DFT results

formula; symmetry; functional; result
La2NiGe2; C2/m, #12; r²SCAN; "interband ε2 (0.5 eV) 47; interband ε2 (0.75 eV) 28; interband ε2 (1 eV) 23; interband ε2 (1.25 eV) 21; interband ε2 (1.5 eV) 19; interband ε2 (2 eV) 15"
PdAg; P-6m2, #187; r²SCAN; "elastic constant (C11) 212 GPa; elastic constant (C12) 113 GPa; elastic constant (C13) 96.6 GPa; elastic constant (C33) 237 GPa; elastic constant (C44) 34.2 GPa"
Ca8Rh3Au2; Cmmm; r²SCAN; "interband ε2 (3 eV) 6.0; interband ε2 (5 eV) 5.2"
Ag2Au3Ga; C2/c, #15; r²SCAN; "absorption of a small sphere in water (400 to 700 nm) 27 μm²/μm³; absorption of a small sphere in water (700 to 1350 nm) 1.8 μm²/μm³"